r2SCAN predicts that CaInF₃ [R3m, no. 160] has an electron effective mass in the ab plane of 0.52 m_e and a c-axis electron effective mass of 0.48 m_e.

r2SCAN+rVV10 predicts that KYPaS₄ [Imma, no. 74] has an effective mass of electrons along the crystallographic a axis of 1.2 m_e, an electron m* (∥ b) of 1.8 m_e and a c-axis electron effective mass of 4.8 m_e.